PBEsol run on TiBiAl2O6 (space group R3) finished: maximum local spin moment = 0.810 Bohr magnetons
LDA run on CrFe3O6 (space group R3) finished: V/N = 9.1 Å3/atom
PET-OMat-S (machine-learned potential) run on Co3NiSi8 (space group Cmmm), +2% uniaxial strain along [100] finished: E_strain = 2.659 meV per atom, uniaxial stress (tension positive) = 3.364 GPa
rSCAN run on Mo₃Hf₃CN₅ (space group P3m1) finished: density of states N(E) averaged over approximately E_F ± 0.4 eV = 0.480 states/eV per atom